Simulation summary

crystal; symmetry; case; method; remark; result
SiC; F-43m; P on Si's site at the C core of the Lomer edge dislocation, Burgers vector 1/2⟨110⟩, line along ⟨110⟩, glide plane (001), core structure: 5/7 ring, one defect per 12.3 Å of line; HSE06 on r2SCAN geometries; "the same calculation in r2SCAN missed its lab check in Si; the crystal between the cell's cores is strongly sheared"; defect–dislocation interaction energy at defect charge q = +1, with attraction counted as positive 0.69 eV
GaP; F-43m; interstitial H at the P core of the Lomer edge dislocation, Burgers vector 1/2⟨110⟩, line along ⟨110⟩, glide plane (001), core structure: 5/7 ring, one defect per 15.4 Å of line; DFT (r2SCAN); "this method missed its lab check in Si; may be much too strong, as the cell's other dislocations add to the shear; includes the potential of a charged line, which depends on the cell; the crystal between the cell's cores is strongly sheared"; "binding energy to the dislocation (positive = attractive) at a Fermi level 0.34 eV above the VBM 0.47 eV; binding energy to the dislocation (positive = attractive) at a Fermi level 1.14 eV above the VBM 1.51 eV"
As1 Ga1; No. 216; Cu_Ga at the As core of the vacancy-type Frank partial, b = 1/3⟨111⟩, ξ = ⟨110⟩, SF plane (111), best core geometry from the search, supercell length 16.0 Å per defect along the line; DFT (r2SCAN); this method missed its lab check in Si; "binding energy to the dislocation (positive = attractive) at a Fermi level 0.09 eV above the VBM 1.40 eV; binding energy to the dislocation (positive = attractive) at a Fermi level 0.85 eV above the VBM 0.63 eV"
Si; No. 227; Co dopant on the Si lattice site at the Shockley partial with 30° between its line and Burgers vector, Burgers vector 1/6⟨112⟩, line along ⟨110⟩, glide plane (111), core structure: glide set, with its core atoms paired along the line, one defect per 15.4 Å of line; DFT (r2SCAN); "this method missed its lab check; for the charge and state that HSE06 prefers"; "defect–dislocation interaction energy at defect charge q = -1, with attraction counted as positive 0.68 eV; defect–dislocation interaction energy at defect charge q = 0, with attraction counted as positive 0.57 eV"